(101)-oriented α-cristobalite SiO2 with single ≡Si–OH groups at a surface concentration of 4.9 nm⁻², reaction O-H* + RuO4 → O-RuO3(OH)*, 1.63 nm² supercell; r2SCAN+rVV10; Bader charge of the reacting H atom at the transition state 0.65 e; Bader charge of the reacting Ru atom at the transition state 2.44 e
a-HfO2 (6.7 OH/nm²), reaction O-H* + HfCp(NMe2)3 → O-Hf(C5H5)(NMe2)2* + HNMe2 (HfCp(NMe2)3 = (cyclopentadienyl)tris(dimethylamido)hafnium), 1.19 nm² supercell; r2SCAN+rVV10 (remark: one patch of a glass that a learned potential made); Bader charge of the reacting H atom at the transition state 0.58 e; Bader charge of the reacting Hf atom at the transition state 2.45 e; Bader charge of the reacting N atom at the transition state -1.22 e
amorphous TiO2 with 4.1 OH per nm², reaction O-H* + TiCl4 → O-TiCl3* + HCl at a full inhibitor layer of aniline (bound by aniline + OH* → C6H6N* + H2O; 2.7 per nm²), 1.46 nm² cell; r2SCAN+rVV10 (remark: one patch of a glass that a learned potential made); Bader charge of the reacting H atom at the transition state 0.36 e; Bader charge of the reacting Ti atom at the transition state 2.13 e; Bader charge of the reacting Cl atom at the transition state -0.35 e